First-principles data

## MoO2(100) (P42/mnm)/HfO2(110) (Fm-3m) interface
r2SCAN+rVV10 results
remark: this method failed a lab check: work of separation
ideal work of separation: 1.68 J/m2

## P21/m NbSe3(10-1) on P42/nmc HfO2(100)
r2SCAN+rVV10 results
d_min (film–substrate): 2.60 angstrom
potential step due to the interface dipole: 0.250 eV

## CuPd(110) on Sc2Si2O7(111) (thortveitite structure)
r2SCAN+rVV10 results
interfacial separation: 2.03 angstrom

## ZrTe(11-20) (P-6m2)/ZnSiO3(110) (C2/c) interface, fit 2
r2SCAN+rVV10 results
d_min (film–substrate): 2.19 angstrom
potential step due to the interface dipole: -0.504 eV

## LaAlO3(110) (Pm-3m)/Bi2In4S9(101) (P21/m) interface, fit 3
r2SCAN+rVV10 results
ideal work of separation: 0.497 J/m2
d_min (film–substrate): 2.39 angstrom
potential step due to the interface dipole: 0.445 eV

## (021)-oriented Ni3Y2Si5 surface (space group Ibam, #72), no spin
r²SCAN results
surface energy γ: 1.54 J/m2

## TlBiS2(10-14) (R-3m)/Ga2O3(100) (C2/m) heterostructure
r2SCAN+rVV10 with HSE06 band edges results
valence band offset (TlBiS2 relative to Ga2O3): 2.93 eV
conduction band offset (TlBiS2 relative to Ga2O3): -0.843 eV

## BeCdS2 (space group Pna21, #33)
r²SCAN results
G: 35 GPa
modulus of elasticity: 90 GPa